According to DFT (r2SCAN), Ag5Ga [C2/m, No. 12] has a ρ(300 K) for 8 nm × 8 nm wire (r2SCAN, SOC-corrected where applicable) of 18.4 μΩ-cm, an electron Drude lifetime τ_D at T = 300 K from r2SCAN, with spin–orbit correction if any of 11.4 fs, an electrical resistivity due to phonon scattering at 77 K in the Ziman approximation, using r2SCAN with any correction for spin-orbit interaction of 1.52 μΩ-cm, an ω_p (r2SCAN + SOC correction, if any) of 7.74 eV, a phonon-limited TCR at 300 K (r2SCAN, including any SOC correction) of 0.343 % per K and an electrical resistivity anisotropy ratio (max/min) of 1.22.
According to optB86b-vdW, La3Ta2N6 [I4/mmm, No. 139] has an E_f of -1.60 eV/atom.
At the hybrid DFT (HSE06) level, Sr2CaWO6 [P21/c, No. 14] shows a net magnetization of 0.00 μB/atom.
At the DFT (r2SCAN) level, CaNiIn2 [Cmcm, No. 63] shows a ρ(300 K) for 8 nm × 8 nm wire (r2SCAN, SOC-corrected where applicable) of 21.6 μΩ-cm, an electron Drude lifetime τ_D at T = 300 K from r2SCAN, with spin–orbit correction if any of 15.2 fs, an electrical resistivity due to phonon scattering at 77 K in the Ziman approximation, using r2SCAN with any correction for spin-orbit interaction of 2.75 μΩ-cm, an ω_p (r2SCAN + SOC correction, if any) of 4.65 eV, a phonon-limited TCR at 300 K (r2SCAN, including any SOC correction) of 0.351 % per K and a ratio of worst-direction to best-direction resistivity in r2SCAN, after any SOC correction of 2.41.
At the r²SCAN, from the optical spectrum level, Co2FeAl [Fm-3m, No. 225] shows a plasma frequency of the Drude term of 5.73 eV.
According to DFT (r2SCAN), AgZn2AlS4 [I-42m] has a r2SCAN phonon thermal conductivity in the a direction at 300 K from Boltzmann transport theory of 4.65 W m-1 K-1, a phonon thermal conductivity along b at 300 K from r²SCAN Boltzmann transport calculations of 4.65 W m-1 K-1, a κ_ph ∥ c (300 K, BTE, r2SCAN) of 3.56 W m-1 K-1, a cutoff MFP giving half of the total lattice thermal conductivity at 300 K by the BTE with the r2SCAN meta-GGA of 98.1 nm, an isotropic average of the lattice thermal conductivity tensor at 300 K without isotopic disorder (phonon Boltzmann equation, r2SCAN meta-GGA) of 4.36 W m-1 K-1 and a proportion of heat-carrying phonon scattering due to four-phonon interactions in an r2SCAN BTE calculation at 300 K of 23.3 %.
According to hybrid DFT (HSE06), CaY4Si3O13 [P63, No. 173] has a calculated band-gap energy of 6.44 eV.
According to r²SCAN+rVV10, Cd4GeSe6 [Cc] has an E_f of -0.61 eV/atom.
At the r²SCAN+U level, Ca2CrNbO6 [P21/c, No. 14] shows a net magnetization of 0.00 μB/atom.
At the hybrid DFT (HSE06) level, CdIn4As4Se [R3m, No. 160] shows a calculated smallest direct band-gap energy E_g,dir of 0.44 eV.
According to HSE06, on the structure from r²SCAN+U, of the electrons alone, at long wavelengths, Sr2V3O9 [Cc, No. 9] has a linear birefringence of 0.043 and a real part of the refractive index of 1.964.
At the DFT (r2SCAN) level, NaGeBO4 [I-4, No. 82] shows an E_f of -2.19 eV/atom.